Computed values

formula & symmetry & functional & remark & magnetization M [μB per atom] \\
\hline
Rb₂GdScO₄ & No. 57 & DFT (r2SCAN) & - & 0.0 \\
Zr₃AsS₄ & No. 166 & DFT (r2SCAN) & - & 0.0 \\
NdAg₇Mn₇InF₄₈ & No. 1 & r2SCAN+U & 4f moments left out; the magnetic order is undecided & 0.2 \\
TlO(OH) & Cmc21 & r2SCAN+rVV10 & - & 0.0 \\
Tb2NBr3 & C2/m & r2SCAN+rVV10 & 4f moments left out & 0.0 \\
Mg₃(AsO₄)₂ & No. 64 & hybrid DFT (HSE06) & - & 0.0 \\
Sr₂YTaO₆ & No. 225 & r2SCANh & - & 0.0 \\
KTa2MoSi6N12 & P-62m & DFT (r2SCAN) & - & 0.0 \\
Sc₆Nb₃C₈ & No. 2 & DFT (r2SCAN) & - & 0.1 \\
Ag₂₄Cd₇O₃₂ & No. 197 & DFT (r2SCAN) & - & 0.0 \\
Ga₂SbAsSe₂ & No. 55 & DFT (r2SCAN) & - & 0.0 \\
pyrochlore Pb₂Os₂O₇ & - & DFT (r2SCAN) & - & 0.0 \\
ZnSi(BO3)2 & R-3 & HSEsol & - & 0.0 \\
Zr₂Ru₉AlC₃ & No. 47 & DFT (r2SCAN) & - & 0.0 \\
Cd₂Si₂SbAs₃ & No. 5 & r2SCAN+rVV10 & - & 0.0 \\
Ca₂Fe₂O₅ & No. 55 & r2SCAN+U & - & 0.0 \\